DFT results

B5Al2As3Sb4 (space group R3m) was studied in PET-OMAD-S (machine-learned potential), where its C44 equals 43.34 GPa, its Poisson's ratio (Voigt–Reuss–Hill average) equals 0.286, its Vickers hardness (empirical model) equals 6.236 GPa, its longitudinal sound speed in the polycrystalline material equals 5.107 km s⁻¹, its transverse acoustic velocity vT in polycrystalline form equals 2.795 km s⁻¹ and its θD from elastic constants equals 351.5 K.
Al4TeSe5 (space group C2) was studied in DFT-r2SCAN, where its theoretical band gap equals 1.41 eV.